RuNi5 [Amm2], +2.4% biaxial strain in the (010) plane | GGA-PBEsol | longest center-to-vertex distance in the Ni coordination polyhedron 2.598 Å | ε_⊥ (normal to the (010) plane) -1.803 %
NiPtSi₂ [Pm, No. 6], under biaxial strain of +1.6% in the (001) plane | r²SCAN | longest center-to-vertex distance in the Ni coordination polyhedron 2.825 Å | ε_⊥ (normal to the (001) plane) -1.511 %
C₈H₅NiS₅ [P2₁, No. 4], at a pressure of 1.5 GPa | r²SCAN+D3(BJ) | longest center-to-vertex distance in the Ni coordination polyhedron 2.125 Å | change in cell volume -8.609 %
NiCoFe₂Ge₈ [Immm, No. 71], under biaxial strain of -1.6% in the (010) plane | GGA-PBEsol | longest center-to-vertex distance in the Ni coordination polyhedron 2.296 Å | ε_⊥ (normal to the (010) plane) 0.401 %
Ta₂NiSe₆ [C2/m, No. 12], at a pressure of 0.5 GPa | r²SCAN+rVV10 | longest center-to-vertex distance in the Ni coordination polyhedron 2.325 Å | change in cell volume -1.435 %
Zr2PtNiSi4 [Pm], +3% biaxial strain in the (100) plane | r²SCAN | longest center-to-vertex distance in the Ni coordination polyhedron 2.524 Å | ε_⊥ (normal to the (100) plane) -2.597 %
Ni₃Pt₂Mn [Pmmm, No. 47], at a pressure of 8 GPa | GGA-PBEsol | longest center-to-vertex distance in the Ni coordination polyhedron 2.705 Å | change in cell volume -3.582 %
NiAgCuAl [Pmmm] | r²SCAN | longest center-to-vertex distance in the Ni coordination polyhedron 2.736 Å